Simulation summary

compound & space group & method & complexity factor of the holes in HSE06 & hole mass in HSE06, in the lightest direction [mₑ] & hole mass in HSE06, in the heaviest direction [mₑ] & least vertical distance from the holes' band to the next, near its edge, in HSE06 [eV] & assured complexity factor of the holes in HSE06 & assured density-of-states mass of the holes in HSE06 [mₑ] \\
\hline
chalcopyrite In₀.₅Al₀.₅As & - & HSE06 & 1.4 & 0.50 & 0.51 & 0.02 & 1.4 & 0.65 \\
AgAuGeRaS₄ & P2₁2₁2 & HSE06 & 1.3 & 0.64 & 1.31 & 1.12 & 1.3 & 1.13 \\